Calculated properties

DD-PBE0 on HSE06 geometries run on wurtzite gallium nitride (space group P6₃mc), Fe–O complex (FeGa–ON), charge +1, spin 5/2, about Cs symmetry, nucleus: Ga with 4 N at 1.94 to 1.96 Å, 3.17 Å from the atom with the most spin, mean of 2 alike finished: quadrupole coupling eQVzz/h of ⁶⁹Ga = 6.06 MHz, net spin on the atom (in its Voronoi cell) = 0.010 electrons
r2SCAN on HSE06 geometries run on beta-gallium oxide (space group C2/m), Bi atom occupying a Ga lattice site (BiGa), charge +1, spin 1/2, on the Ga site with 6 O at a mean 2.00 Å, about Cs symmetry, nucleus: Ga with 6 O at 1.93 to 2.09 Å, 5.52 Å from the atom with the most spin, mean of 2 alike finished: quadrupole coupling eQVzz/h of ⁶⁹Ga = 11.5 MHz, net spin on the atom (in its Voronoi cell) = 0.001 electrons